Simulation summary

HfZr2Al in Fm-3m by PET-OMat-S (machine-learned potential) → cell volume per atom 21.0 Å³ per atom